{"formula": "gas-phase reaction Pb(OtBu)4 → Pb(OtBu)3 + OtBu", "xc": "ωB97M(2)//PBE0-D3(BJ)", "remark": "not checked against measurements", "bond dissociation enthalpy at 298 K [kJ/mol]": 221.2}